First-principles data

MoP (space group P-6m2) by PBEsol → phonon-limited resistivity at 300 K along the best direction, with spin-orbit coupling 8.35 μΩ cm, ratio of the highest to the lowest resistivity by direction, with spin-orbit coupling 1.39, phonon-limited resistivity at 77 K by Ziman's formula, with spin-orbit coupling 0.90 μΩ cm, rise of the phonon-limited resistivity with temperature at 300 K, with spin-orbit coupling 0.411 % per K, Drude lifetime of the electrons at 300 K, with spin-orbit coupling 15.4 fs, plasma energy in PBEsol, with spin-orbit coupling 5.56 eV
ScHfInN (space group P-6m2) by PBEsol → phonon-limited resistivity at 300 K along the best direction, with spin-orbit coupling 8.65 μΩ cm, ratio of the highest to the lowest resistivity by direction, with spin-orbit coupling 12.78, phonon-limited resistivity at 77 K by Ziman's formula, with spin-orbit coupling 1.63 μΩ cm, rise of the phonon-limited resistivity with temperature at 300 K, with spin-orbit coupling 0.401 % per K, Drude lifetime of the electrons at 300 K, with spin-orbit coupling 26.2 fs, plasma energy in PBEsol, with spin-orbit coupling 3.87 eV
Sc2HfTaOs4 (space group P4/mmm) by PBEsol → phonon-limited resistivity at 300 K along the best direction, with spin-orbit coupling 4.90 μΩ cm, ratio of the highest to the lowest resistivity by direction, with spin-orbit coupling 1.04, phonon-limited resistivity at 77 K by Ziman's formula, with spin-orbit coupling 0.76 μΩ cm, rise of the phonon-limited resistivity with temperature at 300 K, with spin-orbit coupling 0.365 % per K, Drude lifetime of the electrons at 300 K, with spin-orbit coupling 40.3 fs, plasma energy in PBEsol, with spin-orbit coupling 4.91 eV
Rb2Au5In8 (space group P-3m1) by PBEsol → phonon-limited resistivity at 300 K along the best direction, with spin-orbit coupling 21.37 μΩ cm, ratio of the highest to the lowest resistivity by direction, with spin-orbit coupling 51.99, phonon-limited resistivity at 77 K by Ziman's formula, with spin-orbit coupling 6.93 μΩ cm, rise of the phonon-limited resistivity with temperature at 300 K, with spin-orbit coupling 0.342 % per K, Drude lifetime of the electrons at 300 K, with spin-orbit coupling 12.0 fs, plasma energy in PBEsol, with spin-orbit coupling 3.58 eV